Gd$_{3}$Cu$_{3}$Sb$_{4}$ in I-43d by DFT (r2SCAN) -> magnetic moment per atom 0.70 μB per atom
CsBaSF in P4/nmm by DFT (r2SCAN) -> magnetic moment per atom 0.00 μB per atom
K$_{3}$LaTe$_{6}$ in R-3c by r2SCAN+rVV10 -> magnetic moment per atom 0.00 μB per atom
NaLiCrO$_{4}$ in Cmcm by DFT (r2SCAN) -> magnetic moment per atom 0.00 μB per atom